DFT results

Formula & Symmetry & Case & Functional & Remark & Result \\
\hline
ScGaSb2 & P3m1 & in the unit cell of AlGaSb2 & DFT (PBEsol) & - & frequency of the lowest Γ-point optical mode (negative values denote imaginary frequencies) -28.33 1/cm \\
MgSnP2 & I-42d & - & MACE-MPA-0 (machine-learned potential) & - & frequency of the lowest Γ-point optical mode (negative values denote imaginary frequencies) 82.70 1/cm \\
IrPtNiAl3 & P4mm & - & MACE-MPA-0 (machine-learned potential) & - & frequency of the lowest Γ-point optical mode (negative values denote imaginary frequencies) 64.14 1/cm \\
SnGe3Se8 & P-4 & - & PET-MAD-S 1.6 (machine-learned potential) & - & frequency of the lowest Γ-point optical mode (negative values denote imaginary frequencies) 41.91 1/cm \\
LaIr3Ge2 & P6/mmm & +1.5% uniaxial strain along [1-100] & DFT (PBEsol) & - & frequency of the lowest Γ-point optical mode (negative values denote imaginary frequencies) 47.15 1/cm \\
CdHg2SeTe2 & P3m1 & strained +5.4% in shear between [1-100] and [11-20] & r2SCAN meta-GGA & - & frequency of the lowest Γ-point optical mode (negative values denote imaginary frequencies) 18.68 1/cm \\
InSbNi2O6 & R3 & - & CHGNet 0.3.0 (machine-learned potential) & - & frequency of the lowest Γ-point optical mode (negative values denote imaginary frequencies) 107.5 1/cm \\
BO2N & - & 2D sheet, +1% in-plane uniaxial strain perpendicular to the shortest lattice vector & rev-vdW-DF2 & - & frequency of the lowest Γ-point optical mode (negative values denote imaginary frequencies) 190.8 1/cm \\
ScInO3 & R-3 & +0.5% (0001) biaxial strain & DFT (PBEsol) & - & frequency of the lowest Γ-point optical mode (negative values denote imaginary frequencies) 126.2 1/cm; relative permittivity ε_r (electronic contribution, averaged over directions) 4.439; zero-frequency electronic refractive index (directional average) 2.107; n_e − n_o -0.168 \\
MoNbCo4 & F-43m & - & MACE-MPA-0 (machine-learned potential) & - & frequency of the lowest Γ-point optical mode (negative values denote imaginary frequencies) 43.00 1/cm \\
TiSi & Cmmm & - & r2SCAN meta-GGA & - & frequency of the lowest Γ-point optical mode (negative values denote imaginary frequencies) 139.4 1/cm \\
YScTa2O8 & P2 & - & MACE-MPA-0 (machine-learned potential) & - & frequency of the lowest Γ-point optical mode (negative values denote imaginary frequencies) 92.97 1/cm \\
In7PAs6 & R3 & - & GFN1-xTB (tight binding) & - & frequency of the lowest Γ-point optical mode (negative values denote imaginary frequencies) 33.74 1/cm \\
tetragonal BaTiO3 & P4mm & -2% uniaxial strain along [100] & rigid-ion Morse (force field) & doubtful & frequency of the lowest Γ-point optical mode (negative values denote imaginary frequencies) 192.7 1/cm \\
BiRuV2O6 & R3 & - & PET-OMat-S (machine-learned potential) & not the ground state & frequency of the lowest Γ-point optical mode (negative values denote imaginary frequencies) 106.1 1/cm \\
ScNbH2 & Pmmm & uniaxial [100] strain of +1.6% & DFT (PBEsol) & - & frequency of the lowest Γ-point optical mode (negative values denote imaginary frequencies) 144.2 1/cm \\